CeLi2Cs3Cl9 in P-3m1, #164 / r2SCAN+rVV10 / ab-plane hole mass 1.9 m_0
KCu2(SeO4)2(OH)2 in C2/m / DFT-r2SCAN / b-axis hole mass m_h,b 3.3 m_0 / m_h* (4° from c) 6.2 m_0
LiPd2S3 in R-3m / r2SCAN+rVV10 / ab-plane hole mass 1.9 m_0 / hole effective mass along [001] 0.49 m_0
OsTlNa2Br8 in P2/m, #10 / r2SCAN+rVV10 / hole mass 5° off [10−1] 4.1 m_0 / hole mass 4° off [101] 7.9 m_0 / b-axis hole mass m_h,b 15 m_0